Relaxed structures from a DFT study of GeH4 adsorbed on α-cristobalite SiO2(101) with 4.9 F per nm²

They can include metastable forms and reference structures, such as a clean host or a free molecule. Learned potentials proposed many of the starting structures, and made any amorphous part.

A slab (F8GeH12O56Si32), relaxed in r2SCAN+rVV10 with the first 40 atoms held:
109
Lattice="12.8567 0 0 -2.0524 12.6918 0 0 0 25" pbc="T T F"
H 7.08 2.814 5
H 3.353 5.987 5
H -0.375 9.16 5
H 8.755 12.333 5
H 1.73 0.184 5.474
H 10.859 3.357 5.474
H 7.132 6.53 5.474
H 3.405 9.703 5.474
O 5.86 1.102 6.332
O 2.133 4.275 6.332
O 11.262 7.448 6.332
O 7.535 10.621 6.332
Si 6.589 2.542 6.355
Si 2.862 5.715 6.355
Si -0.866 8.888 6.355
Si 8.264 12.061 6.355
Si 2.254 0.294 6.843
O 9.267 0.518 6.773
Si 11.383 3.467 6.843
O 5.539 3.691 6.773
Si 7.656 6.64 6.843
O 1.812 6.864 6.773
Si 3.929 9.813 6.843
O 10.941 10.037 6.773
O 0 2.816 6.898
O 9.129 5.989 6.898
O 5.402 9.162 6.898
O 1.675 12.335 6.898
Si 5.232 0.017 7.345
O 2.383 1.84 7.29
Si 1.505 3.19 7.345
O 11.512 5.013 7.29
Si 10.634 6.363 7.345
O 7.785 8.186 7.29
Si 6.907 9.536 7.345
O 4.058 11.358 7.29
O 7.806 2.577 7.414
O 4.078 5.75 7.414
O 0.351 8.923 7.414
O 9.48 12.096 7.414
Si 9.104 1.718 7.845
Si 5.376 4.892 7.845
Si 1.649 8.065 7.845
Si 10.778 11.237 7.845
O 10.408 2.673 7.866
O 6.68 5.846 7.865
O 2.953 9.02 7.865
O -0.775 12.192 7.865
O 5.26 0.646 8.834
O 1.535 3.819 8.833
O 10.666 6.992 8.834
O 6.939 10.165 8.834
O 8.903 1.123 9.33
O 5.173 4.298 9.33
O 1.448 7.472 9.33
O 10.577 10.643 9.33
Si 4.707 0.363 10.323
O 0.244 2.101 10.315
Si 0.984 3.537 10.323
O 9.373 5.274 10.31
Si 10.112 6.71 10.322
O 5.653 8.442 10.312
Si 6.387 9.881 10.322
O 1.917 11.618 10.311
O 3.657 1.512 10.744
O -0.064 4.69 10.739
O 9.065 7.865 10.736
O 5.338 11.034 10.737
Si 9.513 1.272 10.82
Si 5.787 4.442 10.82
Si 2.06 7.622 10.819
Si -1.669 10.791 10.82
O 10.985 0.613 10.886
O 7.26 3.786 10.879
O 3.532 6.966 10.88
O -0.198 10.131 10.886
O 9.658 2.825 11.239
O 5.925 5.993 11.247
O 2.203 9.174 11.243
O -1.525 12.344 11.24
Si 12.492 0.987 11.306
Si 8.766 4.16 11.303
Si 5.039 7.332 11.306
Si 1.309 10.508 11.306
O 5.923 0.399 11.383
O 2.201 3.576 11.381
O 11.323 6.745 11.387
O 7.6 9.922 11.384
O 8.53 0.495 11.829
Si 3.502 2.725 11.8
O 4.814 3.651 11.827
Si -0.226 5.9 11.795
O 1.073 6.846 11.825
Si 8.904 9.072 11.797
O 10.206 10.014 11.832
Si 5.176 12.243 11.795
F 12.527 1.558 12.771
F 8.8 4.732 12.766
F 5.084 7.915 12.767
F 1.344 11.082 12.769
F 3.291 2.149 13.241
F -0.422 5.32 13.238
F 8.697 8.487 13.234
F 4.97 11.659 13.234
H 3.367 5.497 13.478
H 2.524 7.608 14.455
Ge 3.01 6.205 14.781
H 1.911 5.423 15.48
H 4.248 6.277 15.657

A slab (F8GeH12O56Si32), relaxed in r2SCAN+rVV10 with the first 40 atoms held:
109
Lattice="12.8567 0 0 -2.0524 12.6918 0 0 0 25" pbc="T T F"
H 7.08 2.814 5
H 3.353 5.987 5
H -0.375 9.16 5
H 8.755 12.333 5
H 1.73 0.184 5.474
H 10.859 3.357 5.474
H 7.132 6.53 5.474
H 3.405 9.703 5.474
O 5.86 1.102 6.332
O 2.133 4.275 6.332
O 11.262 7.448 6.332
O 7.535 10.621 6.332
Si 6.589 2.542 6.355
Si 2.862 5.715 6.355
Si -0.866 8.888 6.355
Si 8.264 12.061 6.355
Si 2.254 0.294 6.843
O 9.267 0.518 6.773
Si 11.383 3.467 6.843
O 5.539 3.691 6.773
Si 7.656 6.64 6.843
O 1.812 6.864 6.773
Si 3.929 9.813 6.843
O 10.941 10.037 6.773
O 0 2.816 6.898
O 9.129 5.989 6.898
O 5.402 9.162 6.898
O 1.675 12.335 6.898
Si 5.232 0.017 7.345
O 2.383 1.84 7.29
Si 1.505 3.19 7.345
O 11.512 5.013 7.29
Si 10.634 6.363 7.345
O 7.785 8.186 7.29
Si 6.907 9.536 7.345
O 4.058 11.358 7.29
O 7.806 2.577 7.414
O 4.078 5.75 7.414
O 0.351 8.923 7.414
O 9.48 12.096 7.414
Si 9.104 1.718 7.845
Si 5.376 4.891 7.845
Si 1.649 8.064 7.845
Si 10.778 11.238 7.845
O 10.408 2.673 7.866
O 6.68 5.846 7.865
O 2.953 9.019 7.865
O -0.774 12.192 7.865
O 5.266 0.646 8.834
O 1.536 3.817 8.834
O 10.661 6.993 8.834
O 6.938 10.165 8.833
O 8.901 1.125 9.33
O 5.175 4.296 9.33
O 1.448 7.468 9.329
O 10.576 10.643 9.329
Si 4.714 0.364 10.323
O 0.255 2.093 10.317
Si 0.987 3.534 10.324
O 9.376 5.268 10.309
Si 10.111 6.707 10.323
O 5.649 8.445 10.313
Si 6.389 9.882 10.323
O 1.924 11.619 10.312
O 3.667 1.518 10.738
O -0.062 4.686 10.739
O 9.058 7.851 10.747
O 5.34 11.034 10.74
Si 9.516 1.273 10.818
Si 5.788 4.444 10.82
Si 2.061 7.617 10.819
Si -1.665 10.784 10.818
O 10.989 0.618 10.873
O 7.259 3.784 10.884
O 3.532 6.957 10.884
O -0.191 10.131 10.874
O 9.659 2.824 11.244
O 5.932 5.997 11.239
O 2.206 9.169 11.239
O -1.529 12.335 11.249
Si 12.494 0.983 11.307
Si 8.766 4.159 11.305
Si 5.04 7.332 11.305
Si 1.314 10.505 11.302
O 5.926 0.4 11.386
O 2.202 3.577 11.384
O 11.328 6.744 11.381
O 7.606 9.92 11.38
O 8.533 0.495 11.826
Si 3.505 2.726 11.797
O 4.808 3.668 11.832
Si -0.224 5.896 11.796
O 1.078 6.84 11.829
Si 8.905 9.068 11.8
O 10.222 9.989 11.824
Si 5.18 12.244 11.796
F 12.531 1.562 12.769
F 8.8 4.735 12.767
F 5.074 7.903 12.769
F 1.345 11.075 12.766
F 3.298 2.142 13.235
F -0.431 5.315 13.235
F 8.694 8.497 13.244
F 4.981 11.665 13.238
H 8.826 11.804 13.422
H 9.968 1.113 14.553
Ge 8.424 12.389 14.772
H 7.328 11.527 15.372
H 9.641 12.41 15.68

A slab (F8GeH12O56Si32), relaxed in r2SCAN+rVV10 with the first 40 atoms held:
109
Lattice="12.8567 0 0 -2.0524 12.6918 0 0 0 25" pbc="T T F"
H 7.08 2.814 5
H 3.353 5.987 5
H -0.375 9.16 5
H 8.755 12.333 5
H 1.73 0.184 5.474
H 10.859 3.357 5.474
H 7.132 6.53 5.474
H 3.405 9.703 5.474
O 5.86 1.102 6.332
O 2.133 4.275 6.332
O 11.262 7.448 6.332
O 7.535 10.621 6.332
Si 6.589 2.542 6.355
Si 2.862 5.715 6.355
Si -0.866 8.888 6.355
Si 8.264 12.061 6.355
Si 2.254 0.294 6.843
O 9.267 0.518 6.773
Si 11.383 3.467 6.843
O 5.539 3.691 6.773
Si 7.656 6.64 6.843
O 1.812 6.864 6.773
Si 3.929 9.813 6.843
O 10.941 10.037 6.773
O 0 2.816 6.898
O 9.129 5.989 6.898
O 5.402 9.162 6.898
O 1.675 12.335 6.898
Si 5.232 0.017 7.345
O 2.383 1.84 7.29
Si 1.505 3.19 7.345
O 11.512 5.013 7.29
Si 10.634 6.363 7.345
O 7.785 8.186 7.29
Si 6.907 9.536 7.345
O 4.058 11.358 7.29
O 7.806 2.577 7.414
O 4.078 5.75 7.414
O 0.351 8.923 7.414
O 9.48 12.096 7.414
Si 9.104 1.718 7.845
Si 5.376 4.891 7.845
Si 1.65 8.065 7.845
Si 10.778 11.237 7.845
O 10.408 2.673 7.866
O 6.68 5.846 7.865
O 2.953 9.02 7.865
O -0.774 12.192 7.865
O 5.259 0.645 8.834
O 1.535 3.819 8.833
O 10.665 6.992 8.834
O 6.94 10.168 8.832
O 8.902 1.123 9.33
O 5.173 4.298 9.33
O 1.452 7.471 9.331
O 10.577 10.643 9.33
Si 4.705 0.368 10.324
O 0.242 2.103 10.315
Si 0.982 3.54 10.322
O 9.368 5.275 10.311
Si 10.108 6.712 10.322
O 5.646 8.446 10.302
Si 6.383 9.884 10.319
O 1.909 11.625 10.317
O 3.66 1.523 10.742
O -0.068 4.693 10.734
O 9.063 7.868 10.734
O 5.335 11.038 10.733
Si 9.512 1.273 10.82
Si 5.785 4.446 10.82
Si 2.059 7.624 10.822
Si -1.672 10.793 10.822
O 10.983 0.614 10.888
O 7.256 3.786 10.884
O 3.531 6.969 10.893
O -0.202 10.132 10.891
O 9.655 2.826 11.239
O 5.929 5.999 11.239
O 2.2 9.177 11.241
O -1.527 12.346 11.241
Si 12.491 0.989 11.307
Si 8.763 4.162 11.304
Si 5.042 7.338 11.303
Si 1.305 10.51 11.31
O 5.921 0.402 11.384
O 2.195 3.581 11.383
O 11.319 6.746 11.387
O 7.594 9.921 11.385
O 8.528 0.496 11.83
Si 3.499 2.733 11.8
O 4.807 3.666 11.831
Si -0.23 5.9 11.793
O 1.069 6.847 11.824
Si 8.9 9.073 11.796
O 10.2 10.018 11.832
Si 5.174 12.245 11.794
F 12.527 1.56 12.771
F 8.8 4.733 12.768
F 5.106 7.923 12.762
F 1.342 11.079 12.775
F 3.29 2.152 13.24
F -0.426 5.317 13.234
F 8.695 8.486 13.234
F 4.968 11.658 13.232
H 3.354 5.59 13.595
H 2.549 7.829 14.284
Ge 2.93 6.444 14.786
H 1.733 5.793 15.457
H 4.091 6.551 15.758

A slab (F8GeH12O56Si32), relaxed in r2SCAN+rVV10 with the first 40 atoms held:
109
Lattice="12.8567 0 0 -2.0524 12.6918 0 0 0 25" pbc="T T F"
H 7.08 2.814 5
H 3.353 5.987 5
H -0.375 9.16 5
H 8.755 12.333 5
H 1.73 0.184 5.474
H 10.859 3.357 5.474
H 7.132 6.53 5.474
H 3.405 9.703 5.474
O 5.86 1.102 6.332
O 2.133 4.275 6.332
O 11.262 7.448 6.332
O 7.535 10.621 6.332
Si 6.589 2.542 6.355
Si 2.862 5.715 6.355
Si -0.866 8.888 6.355
Si 8.264 12.061 6.355
Si 2.254 0.294 6.843
O 9.267 0.518 6.773
Si 11.383 3.467 6.843
O 5.539 3.691 6.773
Si 7.656 6.64 6.843
O 1.812 6.864 6.773
Si 3.929 9.813 6.843
O 10.941 10.037 6.773
O 0 2.816 6.898
O 9.129 5.989 6.898
O 5.402 9.162 6.898
O 1.675 12.335 6.898
Si 5.232 0.017 7.345
O 2.383 1.84 7.29
Si 1.505 3.19 7.345
O 11.512 5.013 7.29
Si 10.634 6.363 7.345
O 7.785 8.186 7.29
Si 6.907 9.536 7.345
O 4.058 11.358 7.29
O 7.806 2.577 7.414
O 4.078 5.75 7.414
O 0.351 8.923 7.414
O 9.48 12.096 7.414
Si 9.104 1.718 7.845
Si 5.376 4.892 7.845
Si 1.649 8.065 7.844
Si 10.778 11.237 7.845
O 10.408 2.673 7.866
O 6.68 5.846 7.866
O 2.953 9.019 7.865
O -0.775 12.192 7.865
O 5.261 0.649 8.833
O 1.535 3.821 8.832
O 10.668 6.992 8.834
O 6.937 10.161 8.835
O 8.904 1.122 9.33
O 5.174 4.297 9.329
O 1.443 7.472 9.329
O 10.578 10.642 9.33
Si 4.711 0.36 10.322
O 0.245 2.102 10.314
Si 0.988 3.537 10.323
O 9.38 5.274 10.313
Si 10.118 6.711 10.324
O 5.66 8.439 10.328
Si 6.391 9.88 10.327
O 1.925 11.613 10.303
O 3.655 1.502 10.748
O -0.057 4.692 10.743
O 9.072 7.866 10.739
O 5.342 11.032 10.741
Si 9.516 1.271 10.819
Si 5.791 4.436 10.818
Si 2.062 7.621 10.816
Si -1.664 10.792 10.819
O 10.987 0.611 10.884
O 7.266 3.786 10.872
O 3.533 6.963 10.865
O -0.193 10.132 10.882
O 9.663 2.824 11.238
O 2.209 9.172 11.24
O -1.52 12.345 11.237
Si 12.495 0.987 11.304
Si 8.77 4.159 11.302
O 5.924 5.986 11.251
Si 5.036 7.325 11.31
Si 1.315 10.506 11.301
O 5.927 0.398 11.381
O 2.207 3.572 11.377
O 11.33 6.746 11.388
O 7.609 9.926 11.384
O 8.533 0.495 11.83
Si 3.505 2.72 11.8
O 4.824 3.636 11.822
Si -0.218 5.902 11.799
O 1.079 6.85 11.829
Si 8.911 9.074 11.798
O 10.214 10.015 11.833
Si 5.179 12.243 11.797
F 12.53 1.556 12.769
F 8.799 4.728 12.767
F 5.059 7.894 12.777
F 1.35 11.084 12.762
F 3.292 2.153 13.245
F -0.414 5.324 13.242
F 8.702 8.49 13.236
F 4.973 11.663 13.237
H 3.268 5.438 13.325
Ge 3.121 5.775 14.803
H 2.582 7.192 14.922
H 2.157 4.789 15.439
H 4.485 5.68 15.465
